First-principles data

Compound	Case	Method	Remark	Result
amorphous In-Ga-Zn oxide (In:Ga:Zn = 5:1:3)	O atom (bonded to 1 In, 1 Ga and 1 Zn; to 1 In, 1 Ga and 2 Zn without the defect; 3.15 Å from the defect) at an O vacancy (charge +2; the missing O was bonded to 2 In and 2 Zn; nearest metals Zn at 2.3 Å, In at 2.6 Å, Zn at 2.8 Å, In at 2.8 Å and Ga at 3.1 Å)	r²SCAN	not checked against measurements; a learned potential made the glass; includes a lasting rearrangement of the glass; without the cell's charged background, about 0.2 eV higher per unit of positive charge; with the core hole its sign may differ	initial-state O 1s binding-energy shift (relative to its element's mean in the defect-free film) 0.35 eV; initial-state O 1s binding-energy shift (relative to the same atom without the defect) -0.29 eV
W at the coincidence interface of Ir(111) with O-terminated α-quartz SiO2(0001)	one solute atom per 0.83 nm², matched at 13:4 surface cells, rotated by 13.9°, SiO2 strained by -0.4% and -0.4%	r²SCAN	not checked against measurements; an idealized interface, with no sites tried inside the SiO2; the partner has distorted; the fracture surfaces are metastable; the bare oxygen-rich face may have a lower form	free-surface segregation energy from a substitutional site in bulk Ir (negative if bound) (solute on the Ir fracture surface) -0.45 eV
free-standing (100)-cut membrane of rutile-structured TiO$_{2}$ (P42/mnm) comprising 6 cationic layers	both faces substituted, each with 3 × (NH instead of O) per 54 Å², 2×2 cell	one-shot HSE06 on r2SCAN+rVV10 orbitals and geometries	this method missed its lab check; sensitive to the arrangement of H; the k-mesh can miss a band edge	ionisation energy (from the bulk band edge, face with the higher vacuum level) 6.92 eV; ionisation energy (from the bulk band edge, face with the lower vacuum level) 6.89 eV
(11-20) surface of wurtzite (P63mc) AlN	with water at a chemical potential of -1.5 eV from a free molecule's energy at 0 K, lowest termination found	r2SCAN+rVV10	not checked against measurements	water coverage 11.2 H2O per nm²